Simulation summary

Q: What does MACE-MPA-0 (machine-learned potential) give for Co substituting for Cr ($\mathrm{Co_{Cr}}$) in Rb$_2$CrH$_5$ [P4/mmm] (1 of 4 replaced) (remark: not the ground state)?
A: The energy of substitution is -0.06 eV.

Q: What does MS-B86bl give for a (10-10) film of SrPtZn (~12 Å thick, indexed on the ordered crystal's axes, outermost Sr replaced by La)?
A: The calculated band-gap energy is 0.00 eV.

Q: What does r²SCAN give for a neutral Bi vacancy in La6AlBi [P4/mmm] (32-atom cell)?
A: The density of electronic states g(E) within roughly 0.4 eV on either side of the Fermi level is 1.253 states/eV per atom.

Q: What does EAM (force field) give for AuCu4 [I4/m]?
A: The G$_{VRH}$ is 49.11 GPa, the VRH-averaged elastic modulus E is 136.2 GPa, the elastic stiffness coefficient c$_{11}$ is 251.1 GPa, the elastic stiffness coefficient c$_{12}$ is 159.1 GPa, the elastic stiffness coefficient c$_{13}$ is 186.5 GPa and the elastic stiffness coefficient c$_{33}$ is 233.7 GPa.